Computed values

rhombohedral Al4HfZrC5 (space group R3m, no. 160), biaxially strained by +1.6% in the (0001) plane by DFT-PBE → calculated bandgap 0.00 eV
HfZr2SnO8 (space group I-42m) by PET-OMat-S (machine-learned potential) (remark: without LO-TO splitting) → highest Γ-point phonon frequency 682 cm⁻¹